DFT results

- amorphous Ga-Zn-O with Ga:Zn = 1:2, Zn atom (bonded to 4 O; to 5 O without the defect; 3.77 Å from the defect) at an O vacancy holding two H (charge 0; as two H on metals; the missing O was bonded to 1 Ga and 3 Zn; nearest metals Ga at 1.8 Å, Zn at 2.1 Å, Zn at 2.2 Å, Zn at 3.1 Å and Zn at 3.2 Å): LAK on r2SCAN geometries (remark: such values missed their lab check; a learned potential made the glass; includes a lasting rearrangement of the glass) electric quadrupole interaction constant C_Q(⁶⁷Zn) -16.6 MHz
- amorphous Ga-Zn-O with Ga:Zn = 1:5, Zn atom (bonded to 3 O; 3.91 Å from the defect) at an O vacancy holding one H (charge -1; as H on metal; the missing O was bonded to 4 Zn; nearest metals Zn at 1.6 Å, Zn at 1.8 Å, Zn at 1.8 Å, Zn at 2.5 Å and Zn at 3.4 Å): LAK on r2SCAN geometries (remark: such values missed their lab check; a learned potential made the glass; metals trap two of the electrons, and in HSE06 such forms are almost never as stable as charge +1) electric quadrupole interaction constant C_Q(⁶⁷Zn) 50.3 MHz